compound  symmetry  system  functional  remark  result
BaN3Cl  P21/m  (010) surface, 6.7 Å film  HSE06 hybrid DFT  -  theoretical min. direct gap 5.330 eV
Cs4HClBr2  P2/m  I substituting for Cl, 1 in 4  r2SCAN+D4  doubtful: it includes the strain energy of another functional's geometry  substitutional energy 0.95 eV
In2BiSe4  No. 74  -  r2SCAN meta-GGA  -  volume per atom 29.7 Å^3/atom
Ca2Au2Al  -  (100) film, about 15 Å thick (on the ordered crystal's own axes)  HSE06 hybrid DFT  -  density of states within about 0.2 eV of the Fermi energy 0.407 states/eV per atom
Sr2Zr2Sb2OF2(100) surface  No. 139  4.3 Å slab  BLYP  doubtful: it includes the strain energy of another functional's geometry  surface energy 0.69 J m-2
ZrTi3C2  P-3m1  neutral Ti vacancy, 36-atom cell  r2SCAN meta-GGA  -  mean outward displacement of first-shell atoms from the defect site 0.143 Å; maximum displacement of a host atom from its unrelaxed position 0.152 Å
GaAl6P7  No. 146  -  r2SCAN meta-GGA  -  a 10.23 Å; unit-cell parameter c 9.473 Å
BaP10  Cmc21  -  r2SCAN0  -  theoretical largest gap near EF 2.766 eV; theoretical HOMO-LUMO energy gap ΔEHL 2.766 eV
Na5H4F(110) surface  No. 12  9.5 Å slab  HSE06 hybrid DFT  -  theoretical band-gap energy 3.72 eV
nickel cyanamide  No. 63  P dopant on a N site (P_N), 1 of 16 replaced  DFT (PBEsol)  doubtful  total spin magnetic moment of the cell 0.322 μ_B; maximum site-projected spin moment 1.161 μ_B
Ti2CoCu  No. 225  Ni dopant on a Cu site (Ni_Cu), 1 of 8 replaced  PET-OMat-S (machine-learned potential)  -  substitutional energy -0.65 eV
beta-silver aluminium oxide  -  Pb dopant on an Al site (Pb_Al), 1 of 8 replaced  HSE06 hybrid DFT  doubtful: it includes the strain energy of another functional's geometry  substitutional energy 7.42 eV
YScPt2  No. 225  Nb dopant on a Sc site (Nb_Sc), 1 of 8 replaced  MACE-MPA-0 (machine-learned potential)  -  substitutional energy 2.23 eV
Ba3As  R-3m  -  DFT (PBEsol)  -  c44 1.08 GPa
AgZn5  No. 189  neutral Zn-on-Ag antisite (Zn_Ag), 36-atom simulation cell, Zn-rich chemical potentials  r2SCAN+rVV10  -  energy of formation 0.14 eV
BaYCo4P4(101) surface  No. 123  3.5 Å slab  HISS  -  density of states within about 0.2 eV of the Fermi energy 0.145 states/eV per atom; spin polarization near the Fermi level 99.23 %; maximum site-projected spin moment 1.496 μ_B
Mg8Bi(100) surface  No. 139  4.9 Å slab  DFT (PBEsol)  doubtful  density of states within about 0.2 eV of the Fermi energy 0.647 states/eV per atom
BaPtN  No. 131  Pb dopant on a Pt site (Pb_Pt), 1 of 8 replaced  GAM  -  density of states within about 0.4 eV of the Fermi energy 0.447 states/eV per atom
W5Ag3(100) surface  No. 71  5.0 Å slab  r2SCAN meta-GGA  doubtful: the cell's symmetry or starting geometry may have kept it from a lower structure  surface energy 2.38 J m-2
NaLi2CrO4(100) surface  No. 121  10.0 Å slab  DFT (PBEsol)  -  surface energy 0.61 J m-2
Ca4Al6O13  I-43m  Mo substituting for Ca, 1 in 8  r2SCAN meta-GGA  -  total spin magnetic moment of the cell 2 μ_B
Nb2GaC MAX phase  P63/mmc  Au substituting for Nb, 1 in 16  DFT (PBEsol)  -  substitutional energy 3.38 eV
Ti6NbBi  No. 38  -  r2SCAN+SOC  -  density of states within about 0.4 eV of the Fermi energy 1.126 states/eV per atom
K5AuP2  R-3m  (11-20) surface, 11.1 Å film  HISS+SOC  -  EA 1.70 eV